First-principles data

| Compound | Symmetry | observed | Theory | Shear modulus [GPa] | Young's modulus [GPa] | Poisson ratio | Density [g/cm³] | Hydrostatic bulk modulus [GPa] | Universal anisotropy index |
|---|---|---|---|---|---|---|---|---|---|
| NbAuZn | I4mm | - | r²SCAN | 66.0 | 174 | 0.32 | 12.1 | 162 | 0.66 |
| Sc₅Ni₂Te₂ | Pnma | - | r²SCAN | 41.5 | 105 | 0.27 | 5.26 | 76.1 | 0.23 |
| Pd₃ZnAl₂ | P4/mmm | - | r²SCAN | 49.0 | 134 | 0.37 | 8.60 | 165 | 3.2 |
| C₁₆H₂₀Br₄CdN₆O₈ | P1̄ | - | r2SCAN+rVV10 | 9.5 | 24.9 | 0.31 | 2.35 | 16.0 | 7.5 |
| C₁₂H₂₅Cl₃CuN₄ | R3 | - | r2SCAN+rVV10 | 9.9 | 25.7 | 0.29 | 1.72 | 19.2 | 2.8 |
| Pd₃CuGa | Cmcm | - | r²SCAN | 52.0 | 142 | 0.36 | 10.8 | 174 | 2.5 |
| Y6Zn5Ga | Cmmm | - | r²SCAN | 40.3 | 101 | 0.25 | 5.68 | 66.8 | 0.51 |
| Ti₃Mn₄Si₄ | Immm | - | r²SCAN | 90.5 | 224 | 0.24 | 5.22 | 141 | 0.42 |
| Sr₄TiN₄ | P1̄ | - | r²SCAN | 34.8 | 91.0 | 0.31 | 4.56 | 78.2 | 1.3 |
| BaSi2O5 | Pnma | density = 3.712 g/cm³ (sanbornite, single crystal) | r²SCAN | 11.7 | 31.9 | 0.36 | 3.59 | 37.3 | 21 |
| Nb₂V₃Al | P6₃/mmc | - | r²SCAN | 52.7 | 144 | 0.37 | 6.67 | 179 | 1.3 |
| Cs2NaCeCl6 | Fm-3m | - | r2SCAN+U | 10.9 | 27.7 | 0.27 | 3.23 | 20.2 | 0.50 |
| Sr₂PdCu₄Ge₃ | P4̄m2 | - | r²SCAN | 34.1 | 90.2 | 0.32 | 6.83 | 84.5 | 0.30 |
| Ca2Rh3Si | R-3m | - | r²SCAN | 56.1 | 147 | 0.31 | 6.76 | 129 | 0.48 |
| RbSr(CO₃)F | P6̄m2 | - | r²SCAN | 24.6 | 63.3 | 0.29 | 3.60 | 49.5 | 0.58 |
| hardystonite (Ca₂ZnSi₂O₇) | - | density = 3.443 g/cm³ (hardystonite) | r²SCAN | 39.7 | 105 | 0.32 | 3.42 | 99.8 | 0.67 |